Computed values

[r2SCAN's bands fitted to HSE06's (with spin-orbit coupling)] NaAlBiSb3 (Pnma), temperature: 600, bands: hse06, carriers: electrons, doping: 19: band gap of the bands used, in HSE06 with spin-orbit coupling = 0.25 eV
[r2SCAN's bands fitted to HSE06's (with spin-orbit coupling)] CdSb2 (Pna21): band gap of the bands used, in HSE06 with spin-orbit coupling = 1.18 eV
[r2SCAN's bands fitted to HSE06's (with spin-orbit coupling)] Ag2ZnGeTe4 (I-4), temperature: 300, bands: hse06, carriers: electrons, doping: 19: band gap of the bands used, in HSE06 with spin-orbit coupling = 0.68 eV
[r2SCAN's bands fitted to HSE06's (with spin-orbit coupling)] CuScTe2 (P3m1), temperature: 900, bands: hse06, carriers: electrons, doping: 19: band gap of the bands used, in HSE06 with spin-orbit coupling = 0.62 eV